Computed values

Formula & Space group & System & measured & Theory & Remark & Result \\
\hline
BaTa$_{5}$O$_{8}$ & No. 83 & neutral O vacancy (site 2 of 2), 28-atom simulation cell & - & r²SCAN & - & density of states within about 0.4 eV of the Fermi energy 0.162 states/eV per atom \\
ordered Ga$_{0.25}$Al$_{0.75}$As$_{0.5}$Sb$_{0.5}$ & No. 8 & - & - & HSE06 & - & v$_{t}$ (polycrystal) 2.966 km/s; Debye temperature Θ$_{D}$ from the average sound velocity 331.0 K \\
FeCo$_{3}$Si$_{4}$ & No. 146 & neutral Si-on-Fe antisite defect, 32-atom simulation cell & - & LDA & - & density of states within about 0.4 eV of the Fermi energy 0.369 states/eV per atom; total magnetization of the cell 0.000 Bohr magnetons; maximum site-projected spin moment 0.000 Bohr magnetons \\
D019 WCo3 & P63/mmc & Al substituting for W, 1 in 6 & - & PBEsol & - & substitution energy -0.23 eV \\
ZrRu$_{3}$C & No. 221 & Ta substitutional on Zr, substituted fraction x = 1/8 & - & HSE06 & - & substitution energy 1.11 eV \\
SrAl$_{2}$Te$_{4}$ & - & (100) thin film, thickness: approx. 12 Å, indexing: ordered cell, substitution: S for outermost Te & - & HSE06 & - & calculated band-gap energy 2.80 eV \\
rutile TiO2 & P42/mnm & As substituting for Ti, 1 in 16 & undoped TiO2 (rutile, P42/mnm): band gap = 3.0 eV (bulk) & PBEsol & - & calculated largest gap near E$_{F}$ 1.563 eV; calculated ε(lowest unoccupied) − ε(highest occupied) 0.000 eV \\
La$_{2}$Mo$_{2}$C$_{3}$ & No. 12 & (010) facet, d$_{slab}$ = 8.6 Å & - & vdW-DF-cx & - & calculated band-gap energy 0.00 eV \\
Ag$_{14}$GaGe & No. 38 & - & - & r²SCAN & - & density of states within about 0.4 eV of the Fermi energy 0.274 states/eV per atom \\
BaAg$_{3}$In & - & (100) thin film, thickness ~8 Å, Au replacing the outermost Ag atoms & - & PBEsol & - & vacuum work function 3.64 eV \\
PdSO$_{4}$ & No. 15 & P substitutional on O (site 2 of 2), substituted fraction x = 1/32 & - & mTASK & - & total magnetization of the cell 1 Bohr magnetons; maximum site-projected spin moment 0.370 Bohr magnetons \\
GeTe & No. 156 & 2D sheet, 2-layer slab & - & r²SCAN+rVV10 & - & average nearest-neighbor distance ⟨d$_{NN}$⟩ 2.735 Å; separation of the outermost nuclei along the surface normal 6.299 Å; mean layer spacing 4.757 Å \\
AlB2PAs2 & Imm2 & (100) surface, 3.5 Å film & - & G0W0+BSE & - & E$_{B}$ of the lowest-lying direct exciton 0.773 eV; lowest bright exciton energy 2.256 eV \\
HfPtAl & No. 190 & - & - & PBEsol & - & density of states within about 0.4 eV of the Fermi energy 0.410 states/eV per atom \\
CaAu$_{2}$GaGe & No. 129 & - & - & LDA & doubtful: it includes the strain energy of another functional's geometry & heat of formation -0.58 eV per atom \\
MgGa2Te4 & R-3m & - & - & r²SCAN+D3(BJ) & - & calculated largest gap near E$_{F}$ 0.299 eV; calculated ε(lowest unoccupied) − ε(highest occupied) 0.299 eV \\
GeSb$_{2}$Te$_{4}$ & No. 160 & W substitutional on Sb (site 2 of 2), substituted fraction x = 1/8 & - & r²SCAN+rVV10 & - & unit-cell parameter a 4.205 Å; unit cell dimension c 42.63 Å; average distance from the dopant site to its 6 nearest neighbors 2.816 Å; volumetric strain based on volume per atom -1.374 % \\
Sc$_{3}$ZnO & No. 176 & neutral interstitial N, supercell size: 30 atoms, reference: pure elements & - & r²SCAN & - & defect formation enthalpy ΔH$_{f}$ -2.53 eV \\
La$_{2}$Au$_{3}$GaAl$_{4}$ & No. 115 & neutral Al vacancy (site 3 of 3), supercell size: 30 atoms, reference: pure elements & - & PET-OMat-S (machine-learned potential) & - & defect formation enthalpy ΔH$_{f}$ 1.43 eV \\
ordered Ga$_{2}$S$_{2}$Te$_{0.75}$Se$_{0.25}$ & No. 25 & - & - & HSE06 & - & calculated band-gap energy 2.99 eV \\
La$_{2}$Sc$_{2}$Bi$_{2}$P & No. 139 & (100) facet, d$_{slab}$ = 7.3 Å & - & r²SCAN & - & average nearest-neighbor distance ⟨d$_{NN}$⟩ 2.801 Å; slab thickness between the outermost nuclei 5.506 Å; shortest interatomic distance 2.447 Å \\
NiSi$_{2}$P$_{3}$ & No. 44 & (100) facet, d$_{slab}$ = 7.0 Å & - & PBEsol & doubtful & density of states within about 0.2 eV of the Fermi energy 0.159 states/eV per atom \\
PbTi$_{2}$O$_{5}$ & No. 59 & neutral Pb vacancy, 32-atom simulation cell & - & r²SCAN & doubtful & calculated largest gap near E$_{F}$ 1.234 eV \\
Pt$_{7}$NiSi$_{8}$ & No. 6 & Au substitutional on Pt (site 7 of 7), substituted fraction x = 1/14 & - & r²SCAN & - & unit-cell parameter a 5.569 Å; unit cell dimension b 3.588 Å; unit cell dimension c 11.86 Å; average distance from the dopant site to its 10 nearest neighbors 2.725 Å; volumetric strain based on volume per atom 0.807 % \\